Calculated properties

TlCdRhI$_{6}$ (P312) | PET-MAD-S 1.6 (machine-learned potential) | lowest zone-center optical phonon frequency (negative if imaginary): 11.58 cm-1
Lu$_{4}$C$_{3}$ (I$\bar{4}$3d) | SevenNet-l3i5 (machine-learned potential) | average volume per atom: 15.9 Å^3/atom
Mg$_{4}$SiGe$_{3}$N$_{8}$ (P1) | DFT-r2SCAN | average bond length from Ge to its 4 closest atoms: 1.861 Å
Ca$_{2}$CuAuN (P4/mmm) | DFT-PBEsol (remark: without LO-TO splitting) | highest Γ-point phonon frequency: 661 cm-1
Y$_{2}$Sc$_{6}$O (Fm$\bar{3}$m) | SevenNet-0 (machine-learned potential) (remark: without LO-TO splitting) | highest Γ-point phonon frequency: 281 cm-1
W$_{3}$MoN$_{4}$ (P3m1) | PET-OMat-S (machine-learned potential) | B$_{0}$: 288 GPa
InCu (Pmma) | HSE12 | D(E) averaged from about 0.2 eV below to about 0.2 eV above E$_{F}$: 0.199 states/eV per atom | average v$_{F}$: 11.89 10⁵ m/s
BaPtGa$_{3}$ (I4mm) | DFT-PBEsol | lowest zone-center optical phonon frequency (negative if imaginary): 72.65 cm-1 | e-ph resistivity at room temperature (I ∥ ab): 21.88 μΩ-cm | c-axis electron-phonon resistivity at room temperature: 39.80 μΩ-cm | electron-phonon coupling parameter: 0.609 | electron mean free path at room temperature: 5.899 nm
tolovkite (IrSbS) (P2$_{1}$3) | DD-r²SCANH | calculated energy gap: 2.13 eV
LiTlS (P4/nmm) | MACE-MPA-0 (machine-learned potential) (remark: doubtful: it includes the strain energy of another functional's geometry) | formation energy: -0.81 eV/atom
Al$_{5}$As$_{4}$Sb (I$\bar{4}$m2) | DFT-HSE06 | calculated energy gap: 1.76 eV
HfSnO (P3m1) | DFT-PBEsol | B$_{0}$: 46 GPa
Ta$_{2}$WTi (Fm$\bar{3}$m), cell parameters taken from Ta$_{2}$WCu | vdW-DF-cx | D(E) averaged from about 0.2 eV below to about 0.2 eV above E$_{F}$: 1.341 states/eV per atom | average v$_{F}$: 5.006 10⁵ m/s
Al$_{2}$TeSBr$_{2}$ (P$\bar{1}$) | HSE06+D3 | calculated density: 3.295 g/cm^3 | average distance from each atom to its closest neighbor: 2.323 Å | cell length a: 8.075 Å | cell length b: 7.798 Å | lattice constant c: 7.719 Å | average bond length from Te to its 3 closest atoms: 2.649 Å
CuNbO$_{3}$ (C2/m), +0.8% isotropic strain within the (001) plane | r²SCAN+D3(BJ) (remark: doubtful) | average high-frequency dielectric constant: 5.767 | directionally averaged long-wavelength refractive index: 2.401
Lu$_{2}$Sc$_{2}$S$_{4}$BrCl$_{3}$ (Fmm2) | DFT-r2SCAN (remark: doubtful) | hole conductivity effective mass (directional harmonic mean): 0.681 mₑ
Cu$_{3}$Ni$_{3}$Sn$_{2}$ (Fmmm), +1.5% isotropic strain within the (100) plane | DFT-HSE06 | D(E) averaged from about 0.2 eV below to about 0.2 eV above E$_{F}$: 0.370 states/eV per atom | average of the two in-plane principal stresses (tension taken as positive): 0.192 GPa
Sr$_{2}$AlTaO$_{6}$ (C2/m) | DFT-HSE06 | calculated energy gap: 5.27 eV
bridgmanite (MgSiO$_{3}$) | PBEsol+D3(BJ) | calculated energy gap: 6.04 eV [measured: MgSiO3 (enstatite, Pbca): band gap 8.8 eV (300 K, normal-incidence specular reflectance)]
Pt$_{2}$Si (Immm) | DFT-PBEsol | calculated energy gap: 0.00 eV
K2Li2SnTe4 (Fmm2), +3.6% biaxial strain in the (001) plane, other dimensions held | DFT-PBEsol (remark: doubtful) | static dielectric constant ε$_{0}$: 11.9
Tl$_{2}$SnTe (I$\bar{4}$2d) | DFT-PBEsol | formation energy: 0.07 eV/atom
MgPb$_{3}$S$_{4}$ (P3m1) | DFT-PBEsol | hole conductivity effective mass (directional harmonic mean): 0.747 mₑ
IrRh (P$\bar{6}$m2) | mBEEF | basal-plane ρλ: 4.763 10⁻¹⁶ Ω m² | c-axis resistivity–mean free path product: 3.045 10⁻¹⁶ Ω m²
In$_{3}$BAsSb$_{3}$ (Pm) | DFT-HSE06 | formation energy: 0.10 eV/atom
SrGa$_{3}$ (R$\bar{3}$m) | DFT-PBEsol | formation energy: -0.36 eV/atom
GaGe$_{5}$ (P$\bar{3}$m1) | DFT-r2SCAN | average volume per atom: 18.9 Å^3/atom
SnGe3Si6 (Imm2) | r²SCAN+rVV10 (remark: doubtful: the gap is so narrow that the bands may be inverted) | hole conductivity effective mass (directional harmonic mean): 0.173 mₑ
In$_{2}$AlGaN$_{3}$Sb (Cm) | DFT-PBEsol | average volume per atom: 18.0 Å^3/atom
Ca$_{2}$Mg$_{3}$Al (R$\bar{3}$m) | AM05 | average volume per atom: 25.8 Å^3/atom
Sr$_{2}$IrBiO$_{6}$ (P$\bar{1}$) | DFT-HSE06 (remark: not the ground state) | net magnetic moment μ: 0.20 μB per atom
HfSSe (P$\bar{3}$m1) | rVV10 (remark: without LO-TO splitting) | highest Γ-point phonon frequency: 304 cm-1